DFT results

4H-zinc sulphide was studied in DFT-PBEsol (remark: doubtful: it includes the strain energy of another functional's geometry), where its ΔE relative to P3m1 equals 0.82 meV per atom.

SiC (space group P63/mmc) was studied in DFT-PBE (remark: doubtful: it includes the strain energy of another functional's geometry), where its ΔE relative to P3m1 equals 792.4 meV per atom.

Within PET-OMAD-S (machine-learned potential), ordered ZnS0.5Se0.5 (space group P-4m2) is found to have a ΔE relative to P3m1 of -3.49 meV per atom.

PdCo (space group Pm-3m) was studied in DFT-r2SCAN (remark: doubtful: it includes the strain energy of another functional's geometry), where its ΔE relative to P3m1 equals 12.72 meV per atom.